Compound; Symmetry; Case; Functional; Remark; Surface energy [J m-2]; lab value
InZn2La4; R-3m, #166; (10-11) facet, 8.9 Å thick layer; r2SCAN+SOC; -; 0.83; -
IrNiSn4; P4/mmm; (101) surface, 14.5 Å film; DFT-PBEsol; -; 0.79; -
Al2CuNi; P4/mmm, #123; (110) facet, 4.1 Å thick layer; SevenNet-0 (machine-learned potential); -; 1.23; -
chalcopyrite CuBSe2; I-42d, #122; (110) facet, 3.7 Å thick layer; DFT (LDA); doubtful: it includes the strain energy of another functional's geometry; 0.45; -
Cu6Al; R-3m; (11-20) surface, 5.2 Å film; DFT-PBEsol; -; 1.70; -
CuIr4; I4/m, #87; (101) facet, 6.4 Å thick layer; DFT-HSE06; doubtful: it includes the strain energy of another functional's geometry; 3.02; -
Sc2SbSe; Pnma; (001) surface, 13.4 Å film; PET-OMat-S (machine-learned potential); -; 1.01; -
Ta2CN; P3m1, #156; (11-20) facet, 6.5 Å thick layer; DFT-PBEsol; -; 1.81; -
Cu4PdPt4; I4/mmm, #139; (100) facet, 8.0 Å thick layer; EAM (force field); -; 2.70; -
CdO; P63/mmc; (11-20) surface, 9.6 Å film; DFT (LDA); doubtful: it includes the strain energy of another functional's geometry; 1.21; CdO (Fm-3m): mean surface energy 0.5 J/m² (rough surface enthalpy from heat of dissolution of powder, heat of solution calorimetry)
InSc3Mg; Cmcm, #63; (001) facet, 4.6 Å thick layer; DFT-r2SCAN; -; 1.17; -
Zn3PdPt2Zr3; P-62m, #189; (10-10) facet, 12.4 Å thick layer; DFT-r2SCAN; -; 2.09; -